- NiPd (P4/nmm), double counting: fixed, kelvin: 600: PBEsol+DMFT at 600 K with a fixed double counting, paramagnetic charge gap of the paramagnetic DMFT solution 0.0 eV, correlation-induced mass enhancement calculated with DMFT 2.2, DMFT Sommerfeld coefficient per mole of formula units 34.0 mJ/(mol K²), largest long-lived local moment along one axis in paramagnetic DMFT 0.5 Bohr magnetons, max. local √⟨m_z²⟩ (DMFT) 1.06 Bohr magnetons
- Mn2VAl (Fm-3m), double counting: fixed, kelvin: 600: PBEsol+DMFT at 600 K with a fixed double counting, paramagnetic charge gap of the paramagnetic DMFT solution 0.0 eV, correlation-induced mass enhancement calculated with DMFT 2.9, DMFT Sommerfeld coefficient per mole of formula units 38.0 mJ/(mol K²), largest long-lived local moment along one axis in paramagnetic DMFT 1.5 Bohr magnetons, max. local √⟨m_z²⟩ (DMFT) 2.49 Bohr magnetons
- La3Ni4P4O2 (I4/mmm): PBEsol+DMFT at 600 K with a fixed double counting, paramagnetic charge gap of the paramagnetic DMFT solution 0.0 eV, correlation-induced mass enhancement calculated with DMFT 1.2, DMFT Sommerfeld coefficient per mole of formula units 12.1 mJ/(mol K²), max. local √⟨m_z²⟩ (DMFT) 1.01 Bohr magnetons, largest long-lived local moment along one axis in paramagnetic DMFT 0.0 Bohr magnetons [observed: band gap 0 eV (a metal, no gap)]